First-principles data

formula; symmetry; functional; result
S2 Te3 Y6 Zn1; C2/m, No. 12; r2SCAN+rVV10; "Y-4d N(E_F) per eV per Y atom 0.57; Zn-3d N(E_F) per eV per Zn atom 0.021; Te-5s N(E_F) per eV per Te atom 0.006; Te-5p N(E_F) per eV per Te atom 0.095; S-3p N(E_F) per eV per S atom 0.042"
Au1 Rh1 Sc2; P4/mmm, No. 123; r²SCAN; "Sc-3d N(E_F) per eV per Sc atom 0.55; Rh-4d N(E_F) per eV per Rh atom 0.49; Au-5d N(E_F) per eV per Au atom 0.095"
CaAgAl; Pnma; r²SCAN; "Ca-3d N(E_F) per eV per Ca atom 0.28; Ag-4d N(E_F) per eV per Ag atom 0.038; Al-3p N(E_F) per eV per Al atom 0.45"
Ce1 Cu1 K1 Te4; P4/nmm, No. 129; r2SCAN+rVV10; "Ce-5d N(E_F) per eV per Ce atom 0.034; Ce-4f N(E_F) per eV per Ce atom 0.43; Cu-3d N(E_F) per eV per Cu atom 0.40; Te-5s N(E_F) per eV per Te atom 0.013; Te-5p N(E_F) per eV per Te atom 0.33"
In1 Mn1 Ni2; I4/mmm, No. 139; r²SCAN; "Ni-3d N(E_F) per eV per Ni atom 0.41; Mn-3d N(E_F) per eV per Mn atom 0.24; In-5s N(E_F) per eV per In atom 0.047; In-5p N(E_F) per eV per In atom 0.32"
Au4 Ga3 Sn1 Sr2; P-4m2, No. 115; r²SCAN; "Sr-4d N(E_F) per eV per Sr atom 0.43; Au-5d N(E_F) per eV per Au atom 0.099; Ga-4s N(E_F) per eV per Ga atom 0.073; Ga-4p N(E_F) per eV per Ga atom 0.53; Sn-5s N(E_F) per eV per Sn atom 0.058; Sn-5p N(E_F) per eV per Sn atom 0.34"
Ba1 In1 Sn1; Imm2, No. 44; r²SCAN; "Ba-5d N(E_F) per eV per Ba atom 0.11; In-5s N(E_F) per eV per In atom 0.049; In-5p N(E_F) per eV per In atom 0.068; Sn-5s N(E_F) per eV per Sn atom 0.031; Sn-5p N(E_F) per eV per Sn atom 0.093"
Ir9 Nb2 Ti1; P4/mmm, No. 123; r²SCAN; "Ti-3d N(E_F) per eV per Ti atom 0.20; Nb-4d N(E_F) per eV per Nb atom 0.19; Ir-5d N(E_F) per eV per Ir atom 0.41"
Au2 In1 Y1; P63/mmc, No. 194; r²SCAN; "Y-4d N(E_F) per eV per Y atom 0.80; Au-5d N(E_F) per eV per Au atom 0.11; In-5s N(E_F) per eV per In atom 0.040; In-5p N(E_F) per eV per In atom 0.57"
Ag1 Ba4 Bi3 O12; Im-3m, No. 229; r²SCAN; "Ag-4d N(E_F) per eV per Ag atom 0.46; Ba-5d N(E_F) per eV per Ba atom 0.001; Bi-6s N(E_F) per eV per Bi atom 0.036; Bi-6p N(E_F) per eV per Bi atom 0.006; O-2p N(E_F) per eV per O atom 0.072"
Al1 Se3 Y4; Cmmm, No. 65; r2SCAN+rVV10; "Y-4d N(E_F) per eV per Y atom 0.56; Al-3p N(E_F) per eV per Al atom 0.34; Se-4p N(E_F) per eV per Se atom 0.068"
Fe5 Mg1 Rh6; Immm, No. 71; r²SCAN; "Fe-3d N(E_F) per eV per Fe atom 0.91; Rh-4d N(E_F) per eV per Rh atom 0.18"